We ran vdW-DF2 on the (010) surface of In₅TaTi₆ [Cmmm] (13.1 Å film) and found that its WF is 4.10 eV.